Calculated properties

N2 W1 Zr1 (#187), Zr-site Bi, sublattice concentration 1/8 by PET-OMat-S (machine-learned potential) => substitutional energy 7.8 eV
PtNi2Cu3 (P-6m2) by SevenNet-0 (machine-learned potential) (remark: without LO-TO splitting) => maximum zone-center phonon frequency (no LO-TO splitting) 271 cm^-1
S4 Sn3 Te4 Ti1 (#12), neutral Te interstitial, 36-atom supercell, referenced to the pure elements by SG4 (remark: doubtful: it includes the strain energy of another functional's geometry) => ΔE<sub>f</sub> 0.4 eV
Co6 Fe1 Ni2, (001) surface slab, about 10 Å thick, orientation given in the ordered crystal's axes, with manganese in place of the outermost cobalt by GGA-PBEsol => mean nearest-neighbour (NN) spacing 2.418 Å, thickness d from the bottommost to the topmost atom 8.983 Å, nearest-neighbour separation between a substitutional atom and the host film 2.381 Å
B2 Fe1 W2 (#127), B-site Al, sublattice concentration 1/12 by HSE06 hybrid DFT (remark: doubtful: it includes the strain energy of another functional's geometry) => substitutional energy 3.0 eV
Al4 In2 N3 P3 (#8), P-site Se (next to 2 Al and 2 In), 8.33% Se substitution by HISS => D(E) averaged from about 0.4 eV below to about 0.4 eV above E<sub>F</sub> 0.059 states/eV per atom
Ge1 Ir1 P1 (#31) by CAM-B3LYP (remark: doubtful) => calculated widest band gap in the vicinity of the Fermi level 2.919 eV, calculated HOMO-LUMO gap 2.919 eV
Ba1 Ni1 O2, (100) surface slab, ~14 Å thick, outermost O replaced by S by vdW-DF-cx (remark: doubtful) => IP 3.6 eV
Si4 Ta3 Zr2 (#14) by MACE-MPA-0 (machine-learned potential) => B<sub>0</sub> 193 GPa
Co1 Ni1 Si2 Yb1 (#22) by HSEsol => near-E<sub>F</sub> spin polarization 10.95 %, largest local magnetic moment (spin contribution) 1.221 μB
Ba2FeBiO6 (Fm-3m), (110) surface, 5.8 Å film by GGA-PBEsol (remark: not the ground state) => IP 5.0 eV
Co1 Fe7(110) surface (#69), 4.0-Å-thick slab by PBEsol+DMFT => maximum PM-phase persistent d-shell moment 2.230 μB, instantaneous d-shell moment (maximum over sites) 2.590 μB
CrAlSe3 (Cmc21) by r2SCAN+rVV10 => calculated widest band gap in the vicinity of the Fermi level 0.840 eV, calculated HOMO-LUMO gap 0.840 eV
orthorhombic BiF<sub>3</sub>, neutral interstitial H atom, 32-site supercell by SOGGA => calculated widest band gap in the vicinity of the Fermi level 2.961 eV, calculated HOMO-LUMO gap 0.681 eV
ordered AlP<sub>0.875</sub>As<sub>0.125</sub> (#6), Al-site Cd (site 7 of 8), sublattice concentration 1/32 by HSE06 hybrid DFT (remark: doubtful: the cell isn't fully relaxed) => calculated widest band gap in the vicinity of the Fermi level 2.004 eV, calculated HOMO-LUMO gap 0.000 eV
BaCa2MgSe4 (Cmcm), I substituting for Se (next to 2 Mg), 6.25% I by HSE06 hybrid DFT => calculated widest band gap in the vicinity of the Fermi level 2.634 eV, calculated HOMO-LUMO gap 0.000 eV